Computed values

At the hybrid DFT (HSE06) level, the tungsten–vacancy complex (W_{Hf}–V_{Hf}) in ordered Hf0.5Zr0.5O2 (Pc) (polar orthorhombic phase, Hf and Zr in alternate (001) planes, charge -1, spin 1/2, about C1 symmetry, nucleus: W with 7 O at 1.74 to 2.30 Å, part of the defect, 3.67 Å from the atom with the most spin) (remark: transition-metal guests' couplings missed their lab check; this charge is never the stable one; the PAW potential made test molecules' isotropic parts too large; the isotropic part lacks core polarization; in a test radical the isotropic part was over 25% off the all-electron value) shows a principal ¹⁸³W hyperfine coupling constant (smallest in magnitude) of -0.03 MHz, a principal ¹⁸³W hyperfine coupling constant (second largest in magnitude) of 0.09 MHz and a ¹⁸³W principal hyperfine coupling constant of largest magnitude of 0.13 MHz.